formula & space group & case & functional & remark & result \\
\hline
a-InGeO_x (In:Ge = 5:1) & - & - & HISS & a learned potential made the glass; not checked against measurements; larger cells give narrower gaps & calculated gap with tail states 3.15 eV \\
Cl at the coincidence interface of Cu(111) with Ru(0001) & - & one solute atom per 0.72 nm², matched at 13:12 surface cells, rotated by 16.1°, Ru strained by -2.7% and -2.7% & r2SCAN & not checked against measurements; an idealized interface, with no sites tried inside the Ru; the conductor would break within itself first & free-surface segregation energy from a substitutional site in bulk Cu (negative if bound) (solute on the Ru fracture surface) -4.05 eV \\
free-standing HfO$_2$ slab (parent phase: cubic Fm-3m, orientation: (111), cation layers: 5) & - & at -3% biaxial strain, bare, held to its symmetry & r2SCAN+rVV10 & not checked against measurements; keeps its phase only while its symmetry is held & mean bond length of O bound to 3 cations (at the surface) 2.17 Å; mean Bader charge of O bound to 3 cations (at the surface) -1.34 e; mean bond length of O bound to 4 cations (at the surface) 2.16 Å; mean Bader charge of O bound to 4 cations (at the surface) -1.35 e \\
quartz (SiO$_2$) & #154 & hafnium at the silicon position (Hf$_\text{Si}$) & DD-RSH-CAM & spin-orbit coupling matters here, and is left out; less sure for a partly filled d or f shell; a charge may not be stable; the host's gap may be too wide & transition level above valence band (+1/0) 1.98 eV; transition level below conduction band (+1/0) 8.95 eV \\
the reaction Ta(CH3O)3(NH)* → Ta(CH3O)3N* + H* on N-terminated ε-TaN(10-11) & - & - & harmonic transition-state theory on r2SCAN+rVV10//rev-vdW-DF2 & the same calculation in rev-vdW-DF2 missed its lab check on barriers & log10 of the forward rate constant in s⁻¹ (200 °C) 6.3; log10 of the forward rate constant in s⁻¹ (300 °C) 7.6; log10 of the forward rate constant in s⁻¹ (400 °C) 8.5; log10 of the backward rate constant in s⁻¹ (300 °C, per site at unit coverages) -2.3 \\
bare tungsten(110) & - & reaction [C6H13S]* + Mo(CO)6 → [C6H13S]Mo(CO)5* + CO at a full inhibitor layer of hexanethiol (bound by HexSH → C6H13S* + ½ H2; 6.1 per nm²), 1.48 nm² cell & r2SCAN+rVV10 & not checked against measurements & reaction energy (from the separated reactants to the adsorbed products) 1.34 eV \\
cubic Rh & #225 & in biaxial tension in (100), equal strains in the plane, free along its normal & r2SCAN & run without spin, though a magnetic state lies lower at the highest stress & lowest phonon frequency (over a small supercell's wavevectors without the translations, negative if imaginary, at 4% biaxial strain) 2.47 THz; lowest phonon frequency (over a small supercell's wavevectors without the translations, negative if imaginary, at 6% biaxial strain) 1.51 THz \\
atomic hydrogen occupying a subsurface interstice of aluminum/iridium-terminated IrAl(110) & - & 2.0 H atoms/nm², most stable site up to 2.15 Å deep & r2SCAN+rVV10 on rescaled rev-vdW-DF2 geometries & the same calculation in rev-vdW-DF2 missed its lab check on pure metals & absorption energy (H taken from gaseous ½ H2, negative if exothermic) 0.81 eV; energy relative to H on the surface 1.53 eV \\
Ni2Al3 & P-3m1 & (10-11) surface, outer planes as cut: Al/Al2/Ni/Ni at depths of 0.0/0.1/1.4/1.5 Å, axes: 4.0 × 4.0 × 4.9 Å & r2SCAN+rVV10//rev-vdW-DF2 & not checked against measurements & work function 3.7 eV \\
cubic Si & #227 & in tension along [100], other stresses relaxed & r2SCAN & - & transverse strain (along [010], at 15% tensile strain) -2.8 %; transverse strain (along [010], at 17.5% tensile strain) -3.0 %; transverse strain (along [010], at 20% tensile strain) -3.2 %; transverse strain (along [010], at 22.5% tensile strain) -3.5 %; transverse strain (along [010], at 25% tensile strain) -3.8 %; transverse strain (along [010], at 27.5% tensile strain) -4.5 % \\
amorphous InGaZnO4 & - & O atom (bonded to 1 In, 1 Ga and 2 Zn; 2.98 Å from the defect) at an O vacancy holding one H (charge -1; as H on metal; the missing O was bonded to 1 In, 2 Ga and 1 Zn; nearest metals Zn at 1.8 Å, Ga at 2.2 Å, Ga at 2.4 Å, In at 2.5 Å and Ga at 2.9 Å) & LAK on r2SCAN geometries & such values missed their lab check; a learned potential made the glass; it may ionize in a larger cell; metals trap two of the electrons, and in HSE06 such forms are almost never as stable as charge +1; includes a lasting rearrangement of the glass & quadrupole coupling C_Q of ¹⁷O 1.48 MHz \\
F⁻ formation from gaseous TeF$_5$ by electron-induced ion-pair dissociation, leaving TeF$_4$⁺ & - & - & CCSD(T)//ωB97X-D3(BJ) & not checked against measurements & thermochemical threshold energy at 0 K 10.60 eV \\
elementary step *NO → *N + *O on Co(0001) & - & - & r2SCAN+rVV10//rev-vdW-DF2 & not checked against measurements & reaction energy (each species adsorbed separately) -1.59 eV \\
Al(N(CH$_3$)$_2$)F$_2$ adsorbate on NiAl(110) with mixed Al/Ni termination & - & - & RPBE//rev-vdW-DF2 & the same calculation in rev-vdW-DF2 missed its lab check on binding energies & harmonic free energy of adsorption at 10 Pa (200 °C) 0.29 eV; harmonic free energy of adsorption at 10 Pa (300 °C) 0.58 eV; harmonic free energy of adsorption at 10 Pa (400 °C) 0.87 eV \\
bond-breaking step CH$_3$CH(CH$_3$)OH* → CH$_3$CH(CH$_3$)O* + H* on fluorine-precovered iridium (111), 11.6 F nm⁻² & - & 1.03 nm² cell & r2SCAN+rVV10//rev-vdW-DF2 & the same calculation in rev-vdW-DF2 missed its lab check on clean surfaces' barriers & activation barrier from the adsorbed reactant 1.52 eV; energy of the transition state less that on the clean surface, both relative to the gas -0.86 eV \\
hydrogenated amorphous silicon carbonitride (a-SiCN:H, 21 at.% H, Si$_{46}$N$_{32}$C$_{26}$H$_{28}$ cell) & - & reaction Si-C + H2O → Si-OH + H-C of one molecule with one Si-C bond, at one 2.08 Å bond picked as typical, with the attacked Si bonded to 1 H, 1 N and 2 C, and the leaving C to 1 H and 3 Si at angles of 93°, 120° and 138° to the bond, with the molecule beside it, before it reacts & r2SCAN+rVV10 & the glass is a bond-switching model & distance from the attacked Si to the leaving C 2.09 Å; distance from the attacked Si to the molecule's O 3.56 Å; distance from the molecule's O to the transferred H 0.99 Å; distance from the leaving C to the transferred H 4.00 Å \\
a-In-Zn-O (cation ratio In:Zn = 1:3) & - & In atom (bonded to 5 O; 3.27 Å from the defect) at interstitial H (charge -1; as a hydroxyl; nearest metals Zn at 2.2 Å, Zn at 2.4 Å, Zn at 2.4 Å, In at 2.6 Å and Zn at 2.7 Å) & r2SCAN & not checked against measurements; a learned potential made the glass; it may ionize in a larger cell; metals trap two of the electrons, and in HSE06 such forms are almost never as stable as charge +1; includes a lasting rearrangement of the glass; without the cell's charged background, about 0.2 eV higher per unit of positive charge; with the core hole its sign may differ & initial-state In 1s binding-energy shift (relative to its element's mean in the defect-free film) 0.11 eV; initial-state In 1s binding-energy shift (relative to the same atom without the defect) -0.07 eV \\
tetragonal GeO$_2$ & - & aluminum-hydrogen pair (Al$_\text{Ge}$–H$_\text{i}$), charge 0 & r2SCAN & - & Bader charge of Ge (one atom 3.6 Å from the defect's centre) 2.59 e; Bader charge of O (one atom 4.6 Å from the defect's centre) -1.30 e \\
aqueous conversion of [Fe(C7H6N2)(OH)(H2O)4]²⁺ (octahedral, sextet, ligand bound by 1 ring N, protonated at ring N) to [Fe(C7H6N2)(OH)(H2O)3]²⁺ (trigonal bipyramidal, sextet, ligand bound by 1 ring N, protonated at ring N) & - & balanced by liquid water; ligand, in any protonation state: benzimidazole & ωB97M-V/SMD//B3LYP-D4 with no outer waters & not checked against measurements & standard Gibbs energy change at 25 °C 21.0 kJ/mol \\
an isolated pair of neutral Si and K atoms & - & lowest electronic state found, relative to the separate atoms & scalar-relativistic Hartree-Fock & not checked against measurements & interaction energy (1.6 Å apart) 10.20 eV; interaction energy (1.8 Å apart) 5.922 eV; interaction energy (2 Å apart) 3.552 eV; interaction energy (2.2 Å apart) 1.503 eV; interaction energy (2.4 Å apart) 0.201 eV; interaction energy (2.6 Å apart) -0.549 eV \\
free-standing 2H-MoTe$_2$ monolayer with N replacing one Te atom and a neighbouring Te atom missing from the same plane & - & - & r2SCAN+rVV10 with spin–orbit coupling & such values missed their lab check & transition level above valence band (-1/-2) 1.52 eV; transition level below conduction band (-1/-2) -0.48 eV; transition level relative to the vacuum level (-1/-2) -3.43 eV \\
β-Si$_3$N$_4$(0001) (NH$_2$: 6.0 nm⁻², NH: 6.0 nm⁻²) & - & etch step (*N)2SnF2 + H2O(g) → (*N)SnF2(OH) + *NH (H2O breaking the Sn-N back bond; once the site has reacted with 1 HF; Sn in place of the reacting Si atom; the site also has a dative bond to *NH2), 1.50 nm² cell & transition-state theory on HSE06-D3(BJ)//r2SCAN+rVV10 & r2SCAN+rVV10 missed its lab check on barriers; a higher saddle may lie on the way & log10 of the rate of crossing the barrier in s⁻¹ (from the gas at 1 Torr, per free site, 25 °C) -10.0; log10 of the rate of crossing the barrier in s⁻¹ (from the gas at 1 Torr, per free site, 250 °C) -5.1; log10 of the rate of crossing the barrier in s⁻¹ (from the gas at 1 Torr, per free site, 600 °C) -2.4; log10 of the rate constant of crossing the barrier in s⁻¹ (from the adsorbed state, 25 °C) -8.9; log10 of the rate constant of crossing the barrier in s⁻¹ (from the adsorbed state, 250 °C) -0.2; log10 of the rate constant of crossing the barrier in s⁻¹ (from the adsorbed state, 600 °C) 4.4 \\
clean (110) surface of molybdenum & - & surface Mo atom (bonded to 10 Mo, and to O of the adsorbate; 0.1 Å above the adsorbate-free surface's top heavy atom; one of 3 alike) beside intact adsorbed acetic acid, coverage 0.89 per nm² & PBEsol ΔSCF on r2SCAN+rVV10 geometries & - & core-level Mo 3d5/2 binding energy (from the Fermi level, calibrated to one measured line) 227.84 eV; core-level Mo 3d5/2 binding-energy shift (relative to the substrate's own line) -0.05 eV \\
atomic nitrogen occupying a subsurface interstice of nickel/silicon-terminated NiSi(111) & - & axes b < a < c, the most weakly bound atom of an adsorbed layer of 5.2 N atoms/nm² (4 per cell), with the others left on the surface, most stable site 2.15 to 4.3 Å deep & RPBE on rescaled rev-vdW-DF2 geometries & the same calculation in rev-vdW-DF2 missed its lab check on pure metals; the layer reconstructs the surface, and other reconstructions may be lower & energy relative to N on the surface 2.27 eV \\
gas-phase dissociative ionization e⁻ + 4-FC6H4NH2 → C6H5FN (SMILES [NH]c1ccc(F)cc1) + H⁺ + 2 e⁻ & - & parent molecule: 4-fluoroaniline & ωB97M-V//ωB97X-D3(BJ) & - & thermochemical threshold energy at 0 K 17.28 eV \\
a-In-Zn-O (cation ratio In:Zn = 1:1) & - & O atom (bonded to 2 In and 2 Zn at 2.08 to 2.21 Å), defect-free, quenched sample 3 & LAK on r2SCAN geometries & such values missed their lab check; a learned potential made the glass & quadrupole coupling C_Q of ¹⁷O 1.42 MHz \\
oxygen interstitial in an amorphous HfO$_2$ capacitor stack with Pt(111) electrodes & - & 1.9 Å from the electrode's outer plane at interface 2, 9.9×10¹³ per cm² & LAK & one site in one model; run without spin & number of Bader electrons that the electrode gains from the defect -0.86; Bader charge of the O atom -1.18 e \\
bare Ru(0001) & - & reaction triazole → C2H2N3* + H* (by C-H scission; triazole = 1,2,4-triazole), 1.01 nm² cell, gas at 10 Pa & transition-state theory on optB88-vdW//r2SCAN+rVV10 & r2SCAN+rVV10 missed its lab check on sticking probabilities & Arrhenius activation energy of the reaction from the adsorbed state (250 °C) 0.18 eV; log10 of the rate constant of the reaction from the adsorbed state in s⁻¹ (250 °C) 11.9; log10 of the reverse rate constant in s⁻¹ (250 °C) 2.8; log10 of the reaction probability per collision (250 °C) 0.0 \\
rutile (TiO$_2$) & - & vacancy-hydrogen pair (V$_\text{O}$–H$_\text{i}$), charge +1, C2v symmetry, local vibrational mode: the highest of 2 & r2SCAN & the perfect host has unstable modes in r2SCAN; the H fills the vacancy & isotope shift of the harmonic wavenumber (D in place of the defect's H) -292.8 cm-1; harmonic H/D wavenumber ratio (D in place of the defect's H) 1.334 \\
Mg/Ti co-doped rocksalt GaN with 25% Mg and 25% Ti on the cation sites & - & stress-free, one quasi-random Ga24Mg12Ti12N48 cell & HSE06 on r2SCAN+rVV10 geometries & the same calculation in r2SCAN+rVV10 missed its lab check & energy relative to the wurtzite phase 309.0 meV per formula unit \\
a-Ga$_2$O$_3$ & - & Ga atom (with a share of the trapped electrons; neighbours O at 1.86, 1.90 and 1.98 Å; nearest metal Ga at 2.36 Å; 3.91 Å from the defect) at an O vacancy holding one H (charge -1; as H on metal; the missing O was bonded to 3 Ga; nearest metals Ga at 1.6 Å, Ga at 1.9 Å, Ga at 2.4 Å, Ga at 3.2 Å and Ga at 3.5 Å) & r2SCAN ΔSCF & not checked against measurements; a learned potential made the glass; metals trap two of the electrons, and in HSE06 such forms are almost never as stable as charge +1; without the cell's charged background, about 0.2 eV higher per unit of positive charge & core-level Ga 2p binding-energy shift (relative to its element's mean in the defect-free film) -0.28 eV \\
α-AlF$_3$(01$\bar{1}$2) plus one AlF$_3$ unit & - & ligand transfer F* + SiCl(CH3)3 → Cl* + SiF(CH3)3, which hands Cl to the added Al atom (originally bonded to 5 F), 1.92 nm² cell & r2SCAN+rVV10 & - & length of the new Cl-Al bond in the product 2.06 Å \\